hydroxylated m-HfO2(-111) slab with 2.3 singly coordinated and 2.3 bridge-bonded OH groups per nm² of surface, surface Hf atom (bonded to 6 O, and to Br of the adsorbate; 1.9 Å below the adsorbate-free surface's top heavy atom) beside intact adsorbed Br2, surface coverage 0.76 nm⁻² by HSE06 ΔSCF on r2SCAN+rVV10 geometries (remark: its lab check passed, but had no case like this; its calibration, in a metal, may not carry over; less sure for a transition metal in a compound) => core-level Hf 4f7/2 binding energy (from the vacuum level of the adsorbate-free surface, calibrated to one measured line) 21.49 eV
unmodified nickel (111), ordered monolayer of the phosphonic acid C7H9O3P (R-PO(OH)2 → RPO3H* + ½ H2, R = benzyl), areal density 4.81 nm⁻², 2-molecule supercell by rev-vdW-DF2 => mean number of bonds to the surface 2 per molecule, mean bond length from the molecule's O to the surface's Ni 1.97 Å
zinc-blende GaP, substitutional Mg on the Ga site next to substitutional O on the P site, charge -1, spin 1/2, about Cs symmetry, nucleus: O with 2 Ga at 1.94 Å and 1 Mg at 2.00 Å, part of the defect, 2.89 Å from the atom with the most spin by DD-PBE0 on HSE06 geometries => isotropic ¹⁷O hyperfine coupling a -129 MHz, axial ¹⁷O hyperfine coupling b (A∥ = a + 2b) -8.33 MHz, quadrupole coupling eQVzz/h of ¹⁷O -5.31 MHz, net spin on the atom (in its Voronoi cell) 0.094 electrons
V_Al near the Al0.25Ga0.75N/GaN(0001) interface, with the Al0.25Ga0.75N pseudomorphic, 3.5 Å into the Al0.25Ga0.75N from interface 2, the N face, (000-1), of GaN against Al0.25Ga0.75N, at a site bonded to 4 N, Fermi level at the VBM of GaN, against fcc Al by HISS (remark: one site in one model; the defect moves or rebonds away from this site; a hybrid's energy for a metal is a doubtful reference; not checked against measurements) => formation energy (charge +4) 6.44 eV, formation energy (charge +3) 6.88 eV, formation energy (charge +2) 8.37 eV
acetic acid adsorbed on GaN(0001), with three F for every four top Ga atoms, molecular adsorbate, areal density 0.95 nm⁻² by r2SCAN+rVV10 (remark: not checked against measurements; the slab has an unscreened polarization field; a bond of the surface opens) => adsorption energy (negative if bound) -2.29 eV
bare Si(001)-2×1 surface, reaction AsH3(g) → AsH2* + H* (dissociative adsorption; AsH2 goes to the As atom and H to the Si atom) at the two atoms of one dimer (bare Si and bare As), 2.36 nm² surface cell by rev-vdW-DF2//r2SCAN+rVV10 (remark: not checked against measurements; the adsorbed state is at another site) => adsorption energy before reaction (negative if bound) -0.87 eV
amorphous oxide with a metal composition of In:Ga:Zn = 2:1:3, Ga atom (neighbours O at 1.82, 1.82, 1.87 and 1.91 Å; nearest metal Ga at 2.89 Å; 2.25 Å from the defect) at interstitial H (charge +1; as a hydroxyl; nearest metals Ga at 2.2 Å, Zn at 2.4 Å, Zn at 2.6 Å, Ga at 2.9 Å and In at 2.9 Å) by r²SCAN (remark: such values missed their lab check; a learned potential made the glass) => quadrupole coupling C_Q of ⁷¹Ga -20.2 MHz, field-gradient asymmetry η 0.26
NiAl (Pm-3m), adsorbed N* on the (110) facet, (5 4 -1) vicinal without reconstruction, 10.5 Å wide terraces separated by steps running along [1-11], N–N spacing 9.9 Å parallel to the steps by r2SCAN+rVV10 on rescaled PBEsol geometries (remark: this method missed its lab check) => binding energy to the step (from its best terrace site to its best step site, positive if it gathers at steps) 0.21 eV, change in the step energy per length (on moving the N from the terrace to the step) -21 meV/Å, log10 of the ratio of its best step site's occupancy to its best terrace site's (dilute Boltzmann estimate at 25 °C) 3.5, log10 of the ratio of its best step site's occupancy to its best terrace site's (dilute Boltzmann estimate at 200 °C) 2.2, log10 of the ratio of its best step site's occupancy to its best terrace site's (dilute Boltzmann estimate at 400 °C) 1.5
amorphous oxide with a metal composition of In:Ga:Zn = 1:2:1, O atom (bonded to 1 In and 2 Ga; 3.69 Å from the defect) at an O vacancy (charge 0; the missing O was bonded to 1 In, 1 Ga and 1 Zn; nearest metals In at 1.3 Å, Ga at 1.7 Å, Zn at 3.2 Å, In at 3.4 Å and Zn at 3.5 Å) by LAK on r2SCAN geometries (remark: such values missed their lab check; a learned potential made the glass; includes a lasting rearrangement of the glass) => quadrupole coupling C_Q of ¹⁷O 4.55 MHz
AbbA BccB In2SeTe homobilayer of GaSe-type layers, sequence Se-In-In-Te / Te-In-In-Se from the bottom up, site order: bottom to top, uppercase = anion by HSE06 on r2SCAN+rVV10 geometries (remark: not checked against measurements) => calculated band gap 1.58 eV
ferroelectric Pca2_1 Hf0.5Zr0.5O2(001) film sandwiched between N-terminated MoN(0001) electrodes under short-circuit conditions, 8-cation-layer film, cation-ordered, MoN electrodes (NiAs structure) strained to the film's lattice, monodomain, sharp interfaces, polarization referenced to the cubic fluorite phase by RPBE on r2SCAN+rVV10 geometries (remark: not checked against measurements; the electrode is strained by up to 8.1%; an electrode reconstructed) => out-of-plane electric field in the film (negative if it opposes the polarization) 4.0 MV/cm
Pd2Al3 (P-3m1), free-standing 2.06 nm thick (0001) film, 20 atomic layers, both faces Al-terminated and cut 1.02 Å above the next Pd layer, 300 K, current along [1-100] by PBEsol + non-self-consistent spin-orbit coupling on rescaled r2SCAN geometries (remark: not checked against measurements) => ballistic conductance per width (Fermi level shifted by -0.2 eV) 14.9 G₀/nm, ballistic conductance per width (Fermi level shifted by -0.1 eV) 14.1 G₀/nm, ballistic conductance per width (Fermi level shifted by +0.1 eV) 13.9 G₀/nm, ballistic conductance per width (Fermi level shifted by +0.2 eV) 14.0 G₀/nm
ScAl (Pm-3m), isolated 0.49 nm thick (111) slab, 5 atomic planes, top and bottom surfaces terminated by aluminum by r²SCAN (remark: partly reconstructed from the ideal cut; magnetic here, unlike the bulk, perhaps spuriously; functionals differ widely on its moments) => density of states at the Fermi level 0.733 states/(eV atom)
β-Ga2O3, substitutional Ca on the Ga site next to substitutional F on the O site, lowest-energy structure taken separately for each charge by DD-r2SCAN (remark: the supercell may bias an open shell's anisotropy; not checked against measurements) => lowest principal value of the elastic dipole (positive if it expands the crystal) (charge +1, Fermi level at the valence band top) 13.9 eV, middle principal value of the elastic dipole (positive if it expands the crystal) (charge +1, Fermi level at the valence band top) 17.9 eV, highest principal value of the elastic dipole (positive if it expands the crystal) (charge +1, Fermi level at the valence band top) 19.0 eV
gas-phase oxidative-addition TS for Ru(CH2CHCH2)2 + NH3 → RuH(CH2CHCH2)2(NH2), singlet reaction channel by ωB97X-D3(BJ) => N-H distance (breaking bond) 1.52 Å, N-H Mayer bond order (breaking bond) 0.40, Ru-N distance (forming bond) 2.02 Å, Ru-N Mayer bond order (forming bond) 0.62, Ru-H distance (forming bond) 1.60 Å, Ru-H Mayer bond order (forming bond) 0.58
a-InGaZnO4 (6.9 OH/nm²), band of the W-O stretch of OH bonded to Ga and W (one mode per cell) at the reacting site after the step O-WF5* + H2O → O-WF4(OH)* + HF (earlier: WF6 binds at O-H and loses F as HF), cell area 1.2 nm² by GGA-PBEsol (remark: not checked against measurements; one small patch, and a learned potential made the glass; the product may have lower forms; rough, from few k-points) => infrared intensity (per cell, summed over both in-plane directions) 45 km/mol